B3LYP-D4/C-PCM with no outer waters predicts that aqueous [Cu(C2H4NO2)3]⁻ (distorted square pyramidal, doublet, ligand bound by 3 amine N and 2 carboxyl O; ligand, in any protonation state: glycinate) has a d(N–H) of the most positively charged hydrogen of 1.022 angstrom, an E_ZPE of 553.3 kJ mol⁻¹ and a copper coordination number (CN) of 5.